DFT results

Within CHGNet 0.3.0 (machine-learned potential), orthorhombic PtSi(010) (thickness t = 7.2 Å) is found to have a γ_surf of 0.72 J m⁻².
Within PBE+D3(BJ), an ultrathin sheet of paraguanajuatite (Bi2Se3) (3L) is found to have an energy of cleavage of 0.41 J m⁻².
Within optB88-vdW, the (110) surface of Ru2PtNi (Pmmm) (8.7 Å film) is found to have a density of states within about 0.2 eV of the Fermi energy of 1.685 states/eV per atom.
Within LDA, a sheet of SnSb2Te4 (R-3m) (1 layer) is found to have an EA of 4.44 eV.